| Formula | System | Functional | Remark | Atoms-in-molecules (AIM) charge on Al in the ground state [e] | Bader charge on core-ionised Al, counting the hole's positive charge [e] |
|---|---|---|---|---|---|
| clean (0001)-oriented α-Al2O3 surface | surface Al atom (bonded to 3 O, and to C of the adsorbate; 0.7 Å above the adsorbate-free surface's top heavy atom) beside reacted SiMe3(OH) (split into C2H7OSi (on Al and O) and CH3 (on Al)), coverage 0.73 × 10¹⁴ cm⁻² | r²SCAN on r²SCAN+rVV10 geometries | other products may be lower | 2.43 | 2.77 |